| Formula | Space group | Case | Theory | Result |
|---|---|---|---|---|
| ClLuPSc | No. 160 | - | GGA-PBEsol | lattice constant a 3.811 Å; lattice constant c 18.78 Å; density 6.038 g/cm³; mean distance to the nearest neighbour 2.623 Å; shortest distance between two atoms 2.524 Å |
| PtSe₄Ti | No. 164 | Sb_Ti, 1 of 4 replaced | PBE+D3(BJ) | lattice constant a 3.724 Å; lattice constant c 10.59 Å; mean distance from the doped site to its 6 nearest neighbours 2.738 Å; change in volume per atom 2.554 % |